First-principles data

Task: estimate the r2SCAN+rVV10 result for the etch step (*O)3SiF + HF(g) → (*O)2SiF2 + *OH (HF breaking the Si-O back bond; biaxially strained by +4%) on (101)-oriented α-cristobalite SiO2 with 4.9 single surface silanol groups per square nanometer (1.76 nm² cell).
Answer: energy of the highest occupied state of the initial slab, referenced to vacuum -7.96 eV, lowest unoccupied level of the slab relative to the vacuum level before reaction -1.48 eV and transition-state shift in the cell's outward dipole moment, referenced to the surface before the step -0.13 e Å

Task: estimate the r2SCAN+rVV10 result for the etch step (*Si)2SiBr2 + H2O(g) → (*Si)SiBr2(OH) + *SiH (H2O breaking the Si-Si back bond; once the site has reacted with 1 Br2) on bromine-passivated Si(100)-2×1 surface with one bromine atom on each dimer atom (1.18 nm² cell) (remark: includes the strain of a crowded layer; its k-points omit Γ, so the gap may be too wide; one ligand starts as a bridge to another atom).
Answer: energy of the highest occupied state of the initial slab, referenced to vacuum -5.82 eV and lowest unoccupied level of the slab relative to the vacuum level before reaction -4.41 eV